Simulation summary

GAM run on tetragonal CaPd4In2(100) slab in I4/mcm, tetragonal, 7.9 Å slab finished: WF = 4.14 eV
r²SCAN run on tetragonal ScNiCu(110) slab in I4mm, tetragonal, 6.8 Å slab finished: WF = 3.65 eV
MS-B86bl run on monoclinic V6Mo2Mn(010) slab in C2/m, monoclinic, 8.5 Å slab finished: WF = 4.71 eV
HSE run on Hf2S in P-3m1, (11-20) surface, 5.1 Å film finished: WF = 3.51 eV
N12 run on tetragonal Pt3Pd2(110) slab in I4/mmm, tetragonal, 7.8 Å slab finished: WF = 5.11 eV
r²SCAN+SOC run on orthorhombic LuPtAl(010) slab in Pnma, orthorhombic, 8.7 Å slab finished: WF = 4.16 eV
r²SCAN run on tetragonal SrRuNiSi2(100) slab in I-4m2, tetragonal, 8.0 Å slab finished: WF = 3.86 eV
HISS run on Mg5In2Sn2, (001) film, thickness: approx. 12 Å, indexing: ordered cell, substitution: Cd for outermost In finished: WF = 3.72 eV
r²SCAN run on CaZn2Sn2 in I4/mmm, (100) surface, 9.0 Å film finished: WF = 3.92 eV
r²SCAN+rVV10 run on rhombohedral NiSnSb(0001) slab in R-3m, rhombohedral, 21.1 Å slab finished: WF = 4.70 eV
r²SCAN+rVV10 run on Ca2Pd3 in Cmce, (110) surface, 7.0 Å film finished: WF = 3.65 eV
r²SCAN run on monoclinic Fe6Ga2Al(100) slab in C2/m, monoclinic, 3.9 Å slab (remark: doubtful: the cells may differ in a second way, such as a distortion that only some of them made, so their differences needn't come from the stated change) finished: WF = 3.90 eV
r²SCAN run on tetragonal Mn2Hg5(100) slab in P4/mbm, tetragonal, 4.9 Å slab finished: WF = 4.14 eV
PBEsol+SOC run on MgZnBi, Pb dopant on a Bi site (PbBi) in a sheet, 1 of 8 replaced (remark: doubtful) finished: WF = 3.96 eV
HSE run on ScBiSb2Se6, neutral Sb vacancy (3-fold site) in a sheet, 20-atom cell (remark: doubtful) finished: WF = 6.10 eV
r²SCAN+SOC run on orthorhombic AuAg4Al(010) slab in Cmmm, orthorhombic, 12.5 Å slab (remark: doubtful: the k-mesh, or the interpolation on it, may be too coarse) finished: WF = 4.32 eV
HSE run on Au3In, (001) film, roughly 10 Å in thickness, outermost In sites occupied by Al (remark: doubtful) finished: WF = 4.96 eV
HSE run on orthorhombic CaLaNiCu(010) slab in Amm2, orthorhombic, 7.9 Å slab finished: WF = 3.03 eV
LDA+SOC run on cubic Co3Ni(111) slab in Pm-3m, cubic, 6.0 Å slab finished: WF = 5.48 eV
GGA-PBEsol run on orthorhombic Rh3GeBi2(100) slab in Cmc21, orthorhombic, 5.8 Å slab finished: WF = 4.25 eV
HSE run on InSn5, (010) film, film thickness ca. 14 Å, Miller indices {110} in the underlying tetragonal lattice, Pb substitution at the outermost Sn positions finished: WF = 3.63 eV
HSE run on BaSr2Zn4 in Immm, (100) surface, 4.4 Å film finished: WF = 2.53 eV
HSEsol run on Pt4Ni5, (100) film, thickness ≈ 8 Å, indexed as {110} in the underlying cubic cell (remark: doubtful: the cells may be in different spin or electronic states, so their differences needn't come from the stated change) finished: WF = 4.53 eV
r²SCAN+D3(BJ)-ATM run on tetragonal ZrRuPdGa(100) slab in I-4m2, tetragonal, 8.4 Å slab finished: WF = 3.99 eV